Computed values

[LAK] Pd₃Pt₃GeSi₂ (P6̄): electronic DOS in a window of about ±0.2 eV centered on the Fermi energy = 0.197 states/eV per atom
[vdW-DF3-opt1] ZrV5Ga2N2 (Amm2): electronic DOS in a window of about ±0.2 eV centered on the Fermi energy = 0.826 states/eV per atom
[rev-vdW-DF2] CdSn₂Se₂Te (P3m1), +1.5% (0001) biaxial strain: electronic DOS in a window of about ±0.2 eV centered on the Fermi energy = 0.035 states/eV per atom
[GGA-PBEsol] Ca₂N₂F (C2/c): electronic DOS in a window of about ±0.2 eV centered on the Fermi energy = 0.277 states/eV per atom, G_Hill = 36.98 GPa, E_VRH = 94.64 GPa, ν_VRH = 0.280, longitudinal sound velocity vl (polycrystalline) = 6.445 km/s, vt (polycrystal) = 3.564 km/s
[MS2] Nb₄N₂SnS (P6̄m2): electronic DOS in a window of about ±0.2 eV centered on the Fermi energy = 0.708 states/eV per atom
[AM05] Ni5Pd (R32): electronic DOS in a window of about ±0.2 eV centered on the Fermi energy = 1.971 states/eV per atom, spin polarization near EF = -83.47 %, maximum atom-resolved spin moment = 0.683 μB
[WC] Ba₅Mg intermetallic (P6̄2m): electronic DOS in a window of about ±0.2 eV centered on the Fermi energy = 1.337 states/eV per atom
[HSE] fluorite-type CoSi2 (Fm-3m), +2% biaxial strain in the (001) plane: electronic DOS in a window of about ±0.2 eV centered on the Fermi energy = 0.264 states/eV per atom, ⟨vF⟩ = 9.556 10⁵ m/s, energy relative to the unstrained structure = 7.050 meV per atom, average of the two in-plane principal stresses (tension taken as positive) = 4.632 GPa
[r²SCAN] Al₂BiSbTe₄ (P2/m): electronic DOS in a window of about ±0.2 eV centered on the Fermi energy = 0.441 states/eV per atom
[GGA-PBEsol] MgPtCuGa intermetallic (F4̄3m): electronic DOS in a window of about ±0.2 eV centered on the Fermi energy = 0.299 states/eV per atom, ⟨vF⟩ = 10.65 10⁵ m/s
[LAK] zirconium silicide ZrSi (Pm3̄m): electronic DOS in a window of about ±0.2 eV centered on the Fermi energy = 1.355 states/eV per atom, ⟨vF⟩ = 3.287 10⁵ m/s
[GGA-PBEsol] Ti₄Si₃Ge (Cmmm): electronic DOS in a window of about ±0.2 eV centered on the Fermi energy = 0.574 states/eV per atom